We ran PBE+D3(BJ) on TiSn2S3Se3 (space group P3m1) (-1.6% uniaxial strain along [1-100]) (remark: doubtful: the cells may differ in a second way, such as a distortion that only some of them made, so their differences needn't come from the stated change) and found that its mean nearest-neighbor separation is 2.558 Å, its d_min(Ti–first shell) is 2.433 Å and its maximum first-shell Ti–neighbour separation r_max is 2.635 Å.
When Au2SnS3 (space group Imm2) (on the lattice of Au2SnSe3) is calculated with GGA-PBEsol, the mean nearest-neighbor separation is 2.421 Å.
We ran GGA-PBE on Ga2PSb (space group P-4m2) (on the lattice of In2PSb) and found that its mean nearest-neighbor separation is 2.688 Å and its mean Ga-site bond distance (CN = 4) is 2.730 Å.
When LiScS2 (space group P3m1) (on the lattice of LiGaS2) is calculated with GGA-PBEsol, the mean nearest-neighbor separation is 2.304 Å.
When Si2GeSn (space group P-4m2) (+2% biaxial strain in the (001) plane, other dimensions held) is calculated with GGA-PBEsol, the mean nearest-neighbor separation is 2.503 Å, the d_min(Si–first shell) is 2.473 Å and the maximum first-shell Si–neighbour separation r_max is 2.593 Å.
We ran GGA-PBEsol on Sc3Ga2AlN6 (space group Cm) (on the lattice of Sc3In2AlN6) and found that its mean nearest-neighbor separation is 2.147 Å and its mean Ga-site bond distance (CN = 6) is 2.244 Å.
When CoNiGeSi (space group Pmc2_1) (-3% uniaxial strain along [001], other dimensions held) is calculated with GGA-PBEsol, the mean nearest-neighbor separation is 2.261 Å, the d_min(Ge–first shell) is 2.294 Å and the maximum first-shell Ge–neighbour separation r_max is 2.647 Å.
We ran GGA-PBEsol on GaAlNP (space group Pmm2) (+1.5% uniaxial strain along [100], other dimensions held) and found that its mean nearest-neighbor separation is 2.077 Å, its d_min(Al–first shell) is 1.979 Å and its maximum first-shell Al–neighbour separation r_max is 1.979 Å.
We ran r²SCAN on BaSr2Sn3O6 (space group C2) (-3.6% biaxial strain in the (001) plane, other dimensions held) and found that its mean nearest-neighbor separation is 2.175 Å, its d_min(O–first shell) is 2.033 Å and its maximum first-shell O–neighbour separation r_max is 2.515 Å.
We ran GGA-PBE on TiO2 (space group Fm-3m) (on the lattice of ZrO2) and found that its mean nearest-neighbor separation is 2.209 Å and its mean Ti-site bond distance (CN = 8) is 2.209 Å.
We ran rev-vdW-DF2 on NbSnSe2Te2 (space group P2/m) (on the lattice of NbPtSe2Te2) and found that its mean nearest-neighbor separation is 2.685 Å and its mean Sn-site bond distance (CN = 6) is 2.865 Å.
When a 2D sheet of MoSeTe (+4.5% biaxial strain in its plane) is calculated with GGA-PBEsol, the mean nearest-neighbor separation is 2.634 Å, the vertical distance between the top and bottom atoms is 4.060 Å, the d_min(Se–first shell) is 2.598 Å and the maximum first-shell Se–neighbour separation r_max is 2.673 Å.
When WMo (space group Cmmm) (on the lattice of NbMo) is calculated with GGA-PBE, the mean nearest-neighbor separation is 2.780 Å and the mean W-site bond distance (CN = 8) is 2.795 Å.
We ran GGA-PBEsol on ScGaO3 (space group R32) (on the lattice of InGaO3) and found that its mean nearest-neighbor separation is 2.029 Å and its mean Sc-site bond distance (CN = 6) is 2.140 Å.
When Mg3Zn2O5 (space group R-3m) (+1.12% shear strain between [1-100] and [11-20]) is calculated with GGA-PBEsol, the mean nearest-neighbor separation is 2.107 Å, the d_min(Mg–first shell) is 2.093 Å and the maximum first-shell Mg–neighbour separation r_max is 2.123 Å.
We ran PBE+D3(BJ) on Sc3Al2B3N8 (space group Pmm2) (on the lattice of Ga3Al2B3N8) and found that its mean nearest-neighbor separation is 1.615 Å and its mean Sc-site bond distance (CN = 3) is 1.903 Å.